With N12-SX, we obtain for a neutral Ba vacancy in Ba2SnTe3 [P-3m1] (24-atom cell) (remark: doubtful: the cell, or its vacuum, may be too small for this result) a calculated widest band gap in the vicinity of the Fermi level of 0.760 eV and a calculated E_LUMO − E_HOMO of 0.623 eV.